We ran r2SCAN+rVV10 on NiZrS2 (No. 186) (no spin) and found that its crystal density is 5.28 g/cc and its atomization energy per atom is 5.65 eV/atom.

We ran r2SCAN meta-GGA on Tb11CdAuGe8Si3O42 (C2/m) and found that its crystal density is 7.74 g/cc and its signed distance to the hull of all other phases (positive above) is 48 meV per atom.

When K2ThS3 (C2/m) is calculated with r2SCAN+rVV10, the crystal density is 3.94 g/cc, the signed distance to the hull of all other phases (positive above) is -107 meV per atom and the atomization energy per atom is 4.88 eV/atom.

We ran r2SCAN meta-GGA on LiSiBO4 (I-4) and found that its crystal density is 2.77 g/cc, its signed distance to the hull of all other phases (positive above) is -8 meV per atom and its atomization energy per atom is 6.17 eV/atom.

When Be3Mo2N4 (No. 187) is calculated with r2SCAN meta-GGA, the crystal density is 6.11 g/cc, the signed distance to the hull of all other phases (positive above) is 188 meV per atom, the atomization energy per atom is 5.40 eV/atom and the DOS at EF is 0.41 per eV per atom.

When SnNbO4 (No. 8) is calculated with r2SCAN+rVV10, the crystal density is 5.81 g/cc, the signed distance to the hull of all other phases (positive above) is 108 meV per atom and the atomization energy per atom is 5.96 eV/atom.

We ran r2SCAN meta-GGA on Zn3Se2S (No. 9) and found that its crystal density is 4.94 g/cc, its signed distance to the hull of all other phases (positive above) is 5 meV per atom and its atomization energy per atom is 2.96 eV/atom.

When Ba8Zr7TiO24 (No. 221) is calculated with r2SCAN meta-GGA, the crystal density is 6.17 g/cc, the signed distance to the hull of all other phases (positive above) is 6 meV per atom and the atomization energy per atom is 6.79 eV/atom.

We ran r2SCAN+rVV10 on Tl2ScInS4 (No. 164) and found that its crystal density is 6.22 g/cc, its signed distance to the hull of all other phases (positive above) is 2 meV per atom and its atomization energy per atom is 4.14 eV/atom.

When CaZrO2 (No. 194) is calculated with r2SCAN meta-GGA, the crystal density is 5.40 g/cc, the signed distance to the hull of all other phases (positive above) is 99 meV per atom and the atomization energy per atom is 6.34 eV/atom.

We ran r2SCAN+U on tetragonal WO3 (No. 130) and found that its crystal density is 7.11 g/cc and its signed distance to the hull of all other phases (positive above) is -53 meV per atom. In the lab, WO3 (P21/c) shows a density of 7.16 g/cm³ (specific gravity).

When CoTi4I3 (Amm2) is calculated with r2SCAN meta-GGA, the crystal density is 4.62 g/cc, the signed distance to the hull of all other phases (positive above) is 145 meV per atom, the atomization energy per atom is 3.89 eV/atom and the DOS at EF is 0.42 per eV per atom.